Simulation summary

MnN (F-43m, cubic) was studied in DFT (r2SCAN), where its formation enthalpy equals -0.44 eV atom⁻¹.
Y2Co17H3 (R-3m, rhombohedral) was studied in DFT (r2SCAN), where its formation enthalpy equals -0.09 eV atom⁻¹.
Within DFT (r2SCAN), Sc4AgZn2Ga (R-3m, rhombohedral) is found to have a formation enthalpy of -0.44 eV atom⁻¹.
Within DFT (r2SCAN), Li8BaAg4 (I4/mmm, tetragonal) is found to have a formation enthalpy of -0.13 eV atom⁻¹.
Tm2Co7B3 (P6/mmm, hexagonal) was studied in DFT (r2SCAN), where its formation enthalpy equals -0.37 eV atom⁻¹.
Within DFT (r2SCAN), Ca6Pd3Pt (P21/m, monoclinic) is found to have a formation enthalpy of -0.62 eV atom⁻¹.
Within DFT (r2SCAN), Na3Tm2YO6 (C2/m, monoclinic) is found to have a formation enthalpy of -3.11 eV atom⁻¹.
Within r2SCAN+rVV10, C10H8MnN14 (P-1, triclinic) is found to have a formation enthalpy of 0.19 eV atom⁻¹.